First-principles data

Task: estimate the HISS result for Co on Al's site in alpha-Al2O3 (R-3c) (net spin 3 μB at charge -1 and 2 μB at charge -2) (remark: such barriers missed their lab check, and real ones can be far lower).
Answer: classical capture barrier from the configuration-coordinate curves (electron capture at charge -1) 0.19 eV and Marcus capture barrier (electron capture at charge -1) 0.17 eV